First-principles data

Formula, Space group, Case, Method, Remark, Surface energy γ [J/m²]
ZrNiGe, Pnma, "(010) surface, 5.8 Å film", r2SCAN+rVV10, -, 2.5
Rb2Sb2Al2O7 (10-11) surface, P-3m1, 12.7 Å thick film, PBEsol+D3(BJ), doubtful: it includes the strain energy of another functional's geometry, 1.1
WRh3 (10-10) surface, P63/mmc, 9.4 Å thick film, DFT-HSE06, doubtful: it includes the strain energy of another functional's geometry, 2.7
HfZr5In4 (110) surface, P4/mmm, 4.4 Å thick film, DFT-PBEsol, -, 1.5
Ga3Al2P5 (100) surface, Imm2, 3.9 Å thick film, MACE-MPA-0 (machine-learned potential), -, 0.7
Y2Ge3N4O3, P-421m, "(100) surface, 7.8 Å film", r2SCAN+D3(BJ), -, 2.3
ScRhCu2 (100) surface, I4/mmm, 7.3 Å thick film, DFT-PBEsol, -, 2.0
Li2BrI, Cm, "(010) surface, 8.6 Å film", DFT-HSE06, -, 0.1
MnFe4Ni5 (110) surface, P4/m, 11.7 Å thick film, MEAM (force field), -, 2.2
W3Si4 (100) surface, I4/mmm, 7.9 Å thick film, DFT-HSE06, doubtful: it includes the strain energy of another functional's geometry, 3.2
K2HgGeSe4 (100) surface, I-42m, 11.9 Å thick film, HISS, doubtful: it includes the strain energy of another functional's geometry, 0.2
YNiAl4Ge2 (11-20) surface, R-3m, 6.1 Å thick film, DFT-r2SCAN, -, 1.4